Computed values

DFT (r2SCAN) run on amorphous InGaZnO4 generated with a cooling rate of 270 K/ps, In atom (with a share of the trapped electrons; neighbours O at 2.14, 2.23, 2.24, 2.38 and 2.63 Å; nearest metal In at 2.80 Å; 5.23 Å from the defect) at an O vacancy holding one H (charge -1; as H on metal; the missing O was bonded to 2 In and 2 Ga; nearest metals Ga at 1.8 Å, Ga at 2.3 Å, In at 2.5 Å, Zn at 3.4 Å and In at 3.5 Å) (remark: a learned potential made the glass; the structure isn't a minimum in HSE06; it may ionize in a larger cell; metals trap two of the electrons, and in HSE06 such forms are almost never as stable as charge +1; includes a lasting rearrangement of the glass) finished: s-electron gain inside the atomic sphere vs. the same atom with no defect = 0.11
DFT (r2SCAN) run on amorphous 1:3:2 indium-gallium-zinc oxide, Ga atom (with a share of the trapped electrons; neighbours O at 1.85, 1.88 and 1.98 Å; nearest metal Ga at 2.40 Å; 5.26 Å from the defect) at interstitial H (charge -1; as a hydroxyl; nearest metals Zn at 2.6 Å, In at 2.6 Å, In at 2.7 Å, Ga at 3.0 Å and Ga at 3.1 Å) (remark: a learned potential made the glass; metals trap two of the electrons, and in HSE06 such forms are almost never as stable as charge +1) finished: s-electron gain inside the atomic sphere vs. the same atom with no defect = 0.11